* ordered Mo0.5W0.5AlN2 (No. 156), uniaxial strain ε = +1.5% along [0001]: GGA-PBEsol mean ε_trans -0.437 %
* Ba2Fe2OS2F2 (I4/mmm), -1.2% uniaxial strain along [001]: GGA-PBEsol mean ε_trans 0.276 %
* LuLaIr6B4 (No. 191), uniaxial strain ε = -3% along [0001]: GGA-PBE mean ε_trans 1.127 %
* AlN, uniaxial strain ε = +0.5% along [0001]: GGA-PBEsol mean ε_trans -0.101 %
* Ruddlesden–Popper Sr3Ti2O7, uniaxial strain ε = -2.4% along [110]: GGA-PBE mean ε_trans 0.608 %
* TiTa4NbC6 (No. 156), uniaxial strain ε = +0.8% along [0001]: GGA-PBEsol mean ε_trans -0.198 %
* ordered In2Si0.5Ge1.5O7 (No. 166), uniaxial strain ε = -2% along [1-100]: GGA-PBE mean ε_trans 0.685 %
* AlAsO4 (I-4), -1% uniaxial strain along [001]: GGA-PBEsol mean ε_trans 0.392 %
* Ti5Ge3 (No. 193), uniaxial strain ε = +3% along [0001]: GGA-PBEsol mean ε_trans -0.402 %
* Nb2CN (P4/nmm), +3% uniaxial strain along [001]: GGA-PBE mean ε_trans -0.407 %
* NbO2 (I41/amd), +1% uniaxial strain along [110]: r²SCAN mean ε_trans -0.359 %
* ordered W0.5Mo0.5S2 (No. 187), uniaxial strain ε = +1.2% along [0001]: PBE+D3(BJ) mean ε_trans -0.040 %
* Sr3Ti2SnO9 (No. 123), uniaxial strain ε = -2.4% along [001]: GGA-PBEsol mean ε_trans 0.573 %
* LaYLu2O6 (No. 6), uniaxial strain ε = +2% along [100]: r²SCAN mean ε_trans -0.506 %
* In3NPAs (No. 156), uniaxial strain ε = -0.75% along [0001]: GGA-PBE mean ε_trans 0.210 %
* CrFeB4 (No. 187), uniaxial strain ε = +2% along [1-100]: GGA-PBEsol mean ε_trans -0.560 %
* Mg3CdZn2O6 (No. 156), uniaxial strain ε = -1% along [11-20]: GGA-PBE mean ε_trans 0.337 %
* SnSb (No. 123), uniaxial strain ε = +0.75% along [110]: GGA-PBE mean ε_trans -0.327 %
* CaCd2P2 (No. 164), uniaxial strain ε = +0.8% along [11-20]: GGA-PBEsol mean ε_trans -0.209 %
* CdMnSeTe (No. 160), uniaxial strain ε = +2% along [0001]: GGA-PBEsol (remark: not the ground state) mean ε_trans -0.586 %
* ordered Hf0.5Zr0.5SiO4 (No. 82), uniaxial strain ε = +1% along [001]: GGA-PBEsol mean ε_trans -0.237 %
* Ga2O3 (No. 148), uniaxial strain ε = -1.2% along [0001]: GGA-PBEsol mean ε_trans 0.204 %
* ScMn6Ge6 (No. 191), uniaxial strain ε = +2% along [1-100]: GGA-PBE mean ε_trans -0.386 %
* α-MoSi2 (No. 139), uniaxial strain ε = -2.4% along [001]: GGA-PBE mean ε_trans 0.437 %